Simulation summary

formula; case; method; remark; interatomic distance between bonded O and P atoms [Å]; d(O–Cu_surf) [Å]; vertical position with respect to the top non-H surface atom prior to adsorption [Å]
adsorbate-free Cu(111); "O atom (in Cl2OP; bonded to P, and to Cu of the surface) of reacted POCl3 (split into Cl2OP (on Cu) and Cl (on Cu)), at a coverage of 1.14/nm²"; r²SCAN+rVV10; other products may be lower; 1.52; 2.07; 2.1